Within LAK ΔSCF on r2SCAN geometries, an O atom (neighbours Zn at 2.05 Å (which has 4 O), In at 2.13 Å (5 O), In at 2.14 Å (5 O), In at 2.24 Å (5 O)) in melt-quenched amorphous InGaZnO4 (quench rate 270 K/ps) (defect-free, quenched sample 8) (remark: not checked against measurements; a learned potential made the glass) is found to have a core-level O 1s binding-energy shift (relative to its element's mean in the defect-free film) of 0.77 eV.

Within HSE06 ΔSCF on r2SCAN+rVV10 geometries, an O atom (in AlClHO; bonded to H and Al; accepting an H bond from O) of the adsorbed product of the step O-AlCl2* + H2O → O-AlCl(OH)* + HCl (earlier: AlCl3 monomer binds at O-H and loses Cl as HCl) on α-cristobalite SiO2(101) with 4.9 single silanols per nm² (coverage 0.61 per nm²) (remark: not checked against measurements; the product may have lower forms) is found to have a core-level O 1s binding-energy shift (relative to O bonded to 2 H in gaseous H2O) of -1.90 eV.